Q: What does DFT-HSE06 give for the complex formed by nitrogen at the oxygen position and fluorine at the oxygen position in MgO (most stable configuration of each charge state) (remark: the supercell may bias an open shell's anisotropy; not checked against measurements)?
A: The biaxial strain coefficient of the defect formation energy ((001) plane, tensile positive), lowest value over all orientations, charge state +1, Fermi energy at the valence-band edge is -78 meV/%, the maximum dE_f/dε over defect orientations for biaxial tensile strain in the (001) plane, q = +1, E_F at the VBM is -60 meV/%, the strain derivative of the defect formation energy for uniaxial stress along [110] (tensile strain positive), charge state +1, E_F at the VBM, minimum over defect orientations is -53 meV/% and the strain coefficient of the formation energy (tension positive) for uniaxial loading along [110] with free lateral relaxation, most positive over orientations, charge +1, Fermi level at E_V is -22 meV/%.

Q: What does r2SCAN+rVV10//rev-vdW-DF2 give for CCHCHCCCO* dissociation into CCHCHCC* and CO* on Rh(211) (remark: the same calculation in rev-vdW-DF2 missed its lab check; the slab's lower magnetic state isn't used)?
A: The activation energy from the adsorbed reactant is 0.32 eV.

Q: What does PBEsol + Boltzmann transport with a constant mean free path give for TiRuP (P-62m) (r2SCAN structure) (remark: the same calculation in r2SCAN missed its lab check; a component's sign depends on the scattering that is assumed; so anisotropic that a polycrystal's value can lie far from the mean)?
A: The ordinary R_H at 295 K (H ∥ a, low-field limit, negative if electron-like) is 0.220 ×10⁻¹⁰ m³/C, the low-field ordinary Hall coefficient R_H at 295 K for B ∥ c is 13.0 ×10⁻¹⁰ m³/C and the ordinary Hall coefficient R_0 in the weak-field limit at 295 K, averaged over directions (negative for electron-like carriers) is 4.49 ×10⁻¹⁰ m³/C.

Task: estimate the PBE0-D3(BJ)//ωB97X-D3(BJ) result for the gas-phase dissociative ionization e⁻ + HfCl4(thf) → HfCl4⁺ + THF + 2 e⁻ (thf: tetrahydrofuran) (remark: not checked against measurements).
Answer: thermodynamic energy threshold E_thr at 0 K 12.13 eV

Q: What does DFT-r2SCAN give for an O atom (bonded to 1 In and 2 Ga; 3.20 Å from the defect) at an O vacancy (charge 0; the missing O was bonded to 3 In and 1 Ga; nearest metals Ga at 1.4 Å, In at 1.9 Å, In at 2.2 Å, In at 2.6 Å and Ga at 3.4 Å) in amorphous InGaZnO4 (a-InGaZnO4) (remark: not checked against measurements; a learned potential made the glass; with the core hole its sign may differ)?
A: The initial-state contribution to the O 1s binding energy shift from the average over O atoms in the defect-free film is 0.24 eV and the O 1s BE shift (initial state only, same atom, defective minus pristine) is 0.00 eV.

Q: What does PBEsol ΔSCF on r2SCAN+rVV10 geometries give for a C atom (bonded to 2 H, C and Ga, and to Ti of the surface; one of 2 alike) of intact adsorbed GaEt3 on bare TiN (100) substrate (θ = 0.86 nm⁻²) (remark: its lab check passed, but had no case like this; the hole is probably overscreened in this small cell)?
A: The C 1s binding energy (referenced to the Fermi level, calibrated to one measured line) is 284.65 eV.

Q: What does rev-vdW-DF2 give for CH3N(CH3)CH2C(CH3)(O)O* dissociation to CH3N(CH3)CHC(CH3)(O)O* + H* at the (111) surface of copper?
A: The C-H bond length in the transition state (breaking bond) is 1.86 Å, the ν_imag of the transition state (magnitude, slab frozen) is 312 cm-1, the Q_ads^TS (Bader, net) is -0.91 e and the ZPE correction to E_a,fwd is -0.22 eV.

Task: estimate the r2SCAN+rVV10 with HSE06 band edges + a hydrogenic model with r2SCAN's band mass result for S on P's site in zinc-blende InP (F-43m) (remark: this method missed its lab check).
Answer: transition level ε(+1/0) measured from the VBM 1.41 eV and donor ionization energy (+1/0) 0.01 eV
In experiments on InP (F-43m), the defect level below the conduction band is 7 meV (for S, donor).

Q: What does r2SCAN+rVV10 give for antipolar orthorhombic (Pbca) HfO2 (clamped to the polar phase's (111) plane at +1% biaxial strain, in its own lowest orientation) (remark: not checked against measurements)?
A: The shortest edge length of the pseudo-cubic unit cell is 5.023 Å, the median of the three pseudocubic lattice parameters is 5.066 Å and the longest pseudocubic lattice parameter is 5.245 Å.

Task: estimate the DFT-PBEsol result for Si surface vacancy on C40 NbSi2(10-11) (Si-terminated) (ideal bulk-truncated surface) (remark: not checked against measurements; its lowest form is 2 × Si vacancy plus Si adatom; may depend on the cell's size; may not be converged with the cell's size; uses lower magnetic states in which it wasn't relaxed; another, rearranged cut of this plane is lower; this ideal face wouldn't be stable in equilibrium).
Answer: effective formation energy at 300 °C relative to the stoichiometric bulk crystal -0.78 eV

Q: What does HSE06 (partly with r2SCAN force constants) + T-matrix and Boltzmann transport give for antimony at the boron position in zincblende BP (neutral charge state, defect density 1×10²⁰ cm⁻³) (remark: the same calculation in r2SCAN missed its lab check; rough, as its electronic state depends on the k-points)?
A: The lattice contribution to the thermal conductivity at 200 K is 176 W m⁻¹ K⁻¹, the lattice contribution to the thermal conductivity at 400 K is 113 W m⁻¹ K⁻¹ and the lattice contribution to the thermal conductivity at 600 K is 89.1 W m⁻¹ K⁻¹.

Task: estimate the r2SCAN-D4/SMD//B3LYP-D4 result for Si–N bond cleavage in the silicon nitride cluster model Si(NH2)3-NHSiH3 by HF with HCl in aqueous solution (explicit solvation by 3 extra waters, 1 molar etchant in preassociated form, associative channel) (remark: this method missed its lab check; the change with temperature is unreliable; probably overstates the barrier, as another protonated group would leave first; ωB97M-V's Si-N barriers are far below those from measured etch rates).
Answer: log10(k_Eyring/s⁻¹) per bond at 80 °C with 1 mol/L pre-associated etchant 4.5